First-principles data

Rh2YGe2 (space group I4/mmm, No. 139); r2SCAN meta-GGA; electron–phonon coupling constant λ 0.42; partial λ of the lowest three phonon branches relative to λ_tot 27 %; T_c 0.42 K; superconducting Tc from anisotropic theory 0.71 K; critical temperature T_c estimated with McMillan's equation 0.49 K; Allen-Dynes superconducting critical temperature 0.50 K
LaHfF7 (space group P21); r2SCAN meta-GGA; NLO coefficient d_powder 0.08 pm/V; max. d_SHG (all polarizations parallel) 0.16 pm/V; Miller's rule coefficient Δ 0.049 pm/V
Ruddlesden-Popper strontium orthotitanate; r2SCAN meta-GGA; linear thermal expansion coefficient α_a at 300 K 10.9 10⁻⁶/K; thermal expansion coefficient along the b axis at 300 K 10.9 10⁻⁶/K; α_c(300 K) 11.4 10⁻⁶/K [experiment: linear thermal expansion coefficient = 12.25 10⁻⁶/K (K2NiF4 type, along a, 298 to 1273 K), linear thermal expansion coefficient = 12.7 10⁻⁶/K (K2NiF4 type, along c, 298 to 1273 K)]
Mo2WSe2S4 (space group P3m1, No. 156); HSE06+SOC; intrinsic carrier concentration at 600 K 2.7e+15 cm⁻³; intrinsic carrier concentration at 900 K 1.5e+17 cm⁻³